DFT results

Task: estimate the GGA-PBEsol result for Ag<sub>2</sub>AuSn (Pmmn, orthorhombic).
Answer: enthalpy of formation -0.1 eV atom⁻¹

Q: What does PET-OMat-S (machine-learned potential) give for Al<sub>4</sub>PAs<sub>3</sub> (Pmm2, orthorhombic)?
A: The Hill-averaged shear modulus G<sub>H</sub> is 41.06 GPa, the VRH-averaged elastic modulus E is 103.2 GPa, the ν (Hill average) is 0.257, the Vickers hardness (empirical model) is 6.200 GPa, the polycrystalline P-wave velocity is 6.163 km s⁻¹ and the shear sound speed (polycrystalline) is 3.524 km s⁻¹.

Q: What does r²SCAN give for Y<sub>2</sub>NBr<sub>3</sub> (Ibam, orthorhombic) (at 1.5 GPa)?
A: The m<sub>e</sub>* is 1.10 m₀.

Q: What does GGA-PBE give for PbFe2ZrO6 (R3) (+2% uniaxial strain along [0001])?
A: The unit cell dimension a is 5.434 Å, the c-axis length is 14.59 Å, the ρ is 6.758 g/cm3, the mean NN distance is 2.028 Å, the shortest Fe nearest-neighbour distance is 1.927 Å and the longest center-to-vertex distance in the Fe coordination polyhedron is 2.182 Å.

Q: What does LDA give for Zr3Pb3C4Ge2 (P3m1)?
A: The DOS near E<sub>F</sub> (about ±0.4 eV) is 0.407 states/eV per atom.

Task: estimate the r²SCAN result for thortveitite-type magnesium pyroarsenate (C2/m, monoclinic).
Answer: m<sub>e</sub>* 0.42 m₀

Task: estimate the r²SCAN result for cubic germanium monoselenide.
Answer: Hill-averaged shear modulus G<sub>H</sub> 48.77 GPa, VRH-averaged elastic modulus E 116.1 GPa, second-order elastic constant C<sub>11</sub> 173.7 GPa, second-order elastic constant C<sub>12</sub> 6.80 GPa, second-order elastic constant C<sub>44</sub> 33.52 GPa and ν (Hill average) 0.190

Task: estimate the LDA result for TiNbC<sub>2</sub> (P4/mmm, tetragonal).
Answer: enthalpy of formation -0.8 eV atom⁻¹